Computed values

The reaction Mo(C6H6)(C6H6·H)* + H2 → MoH(C6H6)(C6H6·H)* + H* (with that H on an atom that held the fragment, and then MoC12H14 leaves to the gas) on amorphous SiO2 with 4.1 OH per nm², carrying the product of O-H* + Mo(C6H6)2 → O-Mo(C6H6)(C6H6·H)* (1.45 nm² cell) was studied in r²SCAN+rVV10 (remark: not checked against measurements; a lower path may exist; one patch of a glass that a learned potential made; the precursor's own reaction is doubtful; the slab has a lower form), where its activation barrier (from the adsorbed state) equals 0.69 eV and its transition-state energy (relative to the separated reactants) equals 0.59 eV.